Within r²SCAN with the RPA's correction, a neutral N vacancy in Sc6N5 in C2/m is found to have a RPA-corrected E<sub>f</sub>(V_N) of 4.53 eV.

Within r²SCAN with the RPA's correction, a neutral N vacancy in ScZrN2 in P4/mmm is found to have a RPA-corrected E<sub>f</sub>(V_N) of 4.02 eV.